Nb2VCN2 [I4/mmm] was studied in PBE, where its DOS within ~0.2 eV of E_F equals 0.569 states/eV per atom.

Within revPBE, the (110) surface of Ti2HgSn [Pmmm] (4.8 Å film) is found to have a calculated band gap of 0.0 eV.

Within PBE, a (010)-oriented surface of Mo5Nb [Cmmm, #65] (8.9-Å-thick slab) (remark: doubtful: it includes the strain energy of another functional's geometry) is found to have a surface formation energy of 2.7 J/m^2.

A (001)-oriented surface of ferrite (elemental iron) (9.9-Å-thick slab) was studied in PBE, where its total magnetic moment per atom equals 2.5 μ_B/atom.

Within r2SCAN+rVV10, a 2D slab of ZnPbO2 [P4mm, #99] (2-layer stack) is found to have a hole effective mass m_h* harmonically averaged over directions of 0.546 m_e.

A sheet of In2AlGaSe4 was studied in PBE, where its calculated band gap equals 1.6 eV.

A sheet of Bi2Te2Se [R-3m] (3 layers) was studied in PBE+D3, where its E_vac − E_CBM equals 4.6 eV.

Within PET-OMat-S (machine-learned potential), a (11-20)-oriented surface of HfSiC2 [P6_3mc, #186] (6.7-Å-thick slab) is found to have a surface formation energy of 1.4 J/m^2.

Within PBEsol, a (11-20)-oriented surface of Ga2AlLi2As [P3m1, #156] (4.3-Å-thick slab) is found to have an average nearest-neighbor distance ⟨d_NN⟩ of 2.569 angstrom, a film thickness (nucleus to nucleus) of 2.738 angstrom and a min. internuclear distance of 2.505 angstrom.

Within PBEsol, a neutral Hf vacancy defect (Vac_Hf) in ZrSi2-type hafnium disilicide (30-atom supercell, Hf-rich conditions) is found to have a defect formation energy of 3.2 eV.

The (11-20) surface of In2PSb [R3m] (4.4 Å film) was studied in PBEsol, where its E_vac − E_CBM equals 3.6 eV.

The (010) surface of ScAlN2 [Pna21] (6.8 Å film) was studied in PBEsol, where its calculated band gap equals 2.4 eV.

Within HSE06@PBE, a (010)-oriented surface of AlGaN2 [Cm, #8] (6.3-Å-thick slab) is found to have an E_vac − E_VBM of 6.8 eV.

Within PET-MAD-S 1.6 (machine-learned potential), V2Ta3C5 [Immm, #71] is found to have a formation energy from the elements of -0.7 eV/atom.

Within revPBE, Ge2SSe [P2_1/m, #11] is found to have a hole effective mass m_h* harmonically averaged over directions of 0.468 m_e.

Within LDA, a (001)-oriented surface of B20 manganese silicide (4.4-Å-thick slab) is found to have an average nearest-neighbor distance ⟨d_NN⟩ of 2.312 angstrom, a film thickness (nucleus to nucleus) of 2.906 angstrom and a min. internuclear distance of 2.279 angstrom.